DFT results

Calculations on the (01-12) surface of Pr2Mn4Co13 (space group R3m) with r2SCAN yield a surface energy per unit area of 1.76 J m-2.